| formula | system | functional | remark | ZPE-uncorrected reaction energy (electronic energies only) [eV] | Gibbs free energy change at 200 °C for gaseous reactants and products each at 1 bar [eV] | Gibbs free energy change at 300 °C for gaseous reactants and products each at 1 bar [eV] | Gibbs free energy change at 400 °C for gaseous reactants and products each at 1 bar [eV] |
|---|---|---|---|---|---|---|---|
| reaction Ru(CH2CHCH2)2(cod)(g) + 14 HCOOH(g) → Ru(s) + 28 CO(g) + 25 H2(g) | cod: 1,5-cyclooctadiene | RPBE//rev-vdW-DF2 | this method missed its lab check, putting depositions too far uphill | 29.09 | -2.75 | -8.05 | -13.38 |
| reaction MoBr4(g) + CH3OH(g) → Mo(s) + CO(g) + 4 HBr(g) | - | r2SCAN+rVV10//rev-vdW-DF2 | this method missed its lab check, putting depositions too far uphill | 3.02 | 0.75 | 0.37 | 0.00 |